First-principles data

CoCr₂ in I4/mmm, tetragonal
functional: LDA
average DOS within approximately ±0.4 eV of the Fermi level: 1.015 states/eV per atom

Pd₂Pt₃Co₅ in P4/mmm, tetragonal
functional: EAM (force field)
bulk modulus B0: 213 GPa

YV2Al4 in I4/mmm, (101) surface, 4.1 Å film
functional: GGA-PBEsol
surface energy: 1.8 J/m2

InPdHf in P6̄2m, hexagonal, (101̄0) slab, 13.1 Å thick film
functional: LDA
WF: 4.1 eV

TcRb₂CsO₄ in I4̄2m, tetragonal
functional: GGA-PBEsol
remark: doubtful: the cell and its end members may not have kept one structure
E_mix (ref. Cs₃TcO₄ and Rb₃TcO₄, both I4̄2m): -6.865 meV per atom

LaRhPdSbAs in P4/nmm, (100) surface, 4.5 Å film
functional: r²SCAN+SOC
WF: 3.8 eV

NbScP in Pnma, orthorhombic, (010) slab, 5.3 Å thick film
functional: r²SCAN
surface energy: 2.2 J/m2

AlWO₄ in P2₁/c, monoclinic, (001) slab, 10.0 Å thick film
functional: GGA-PBEsol
average DOS within approximately ±0.2 eV of the Fermi level: 0.436 states/eV per atom

NiCo₂B in I4̄, tetragonal, (100) slab, 8.4 Å thick film
functional: GGA-PBEsol
WF: 4.9 eV

Nb₂Ta₂HfC₅ in C2/m, monoclinic
functional: SG4
average DOS within approximately ±0.4 eV of the Fermi level: 0.317 states/eV per atom

Pd₂Co₃ in P6̄m2, hexagonal, Ir incorporated on the Co sublattice (site 2 of 4), doped with 5.56% iridium
functional: r²SCAN
average DOS within approximately ±0.4 eV of the Fermi level: 0.905 states/eV per atom
spin polarization around the Fermi energy: -61.71 %
total magnetization of the cell: 37.91 Bohr magnetons
largest single-site spin moment (m_max): 2.291 Bohr magnetons

IrLiCs₂Br₆ in P3̄m1, trigonal, (112̄0) slab, 7.4 Å thick film
functional: HSE06
mean nearest-neighbour distance: 2.714 Å
z_max − z_min of the slab's atomic positions: 6.960 Å
shortest interatomic distance: 2.482 Å